ordered Mg0.4Cd0.6S (I-4m2, #119), fixed Mg2Cd3Se5 cell; r2SCAN+D4; calculated energy gap 1.96 eV
magnesium hexafluorogermanate (MgGeF6) (P-31c, #163); r²SCAN; a 4.816 angstrom; c-axis length 8.959 angstrom; crystallographic density Dx 3.893 g/cc; mean nearest-neighbour distance 1.829 angstrom
NiSn4 (P3121); PET-OMat-S (machine-learned potential); ΔEf -0.08 eV/atom
F6KNRb2 (Fm-3m, #225); PET-MAD-S 1.6 (machine-learned potential) (remark: without LO-TO splitting); highest-frequency Γ mode without LO–TO splitting 482 cm^-1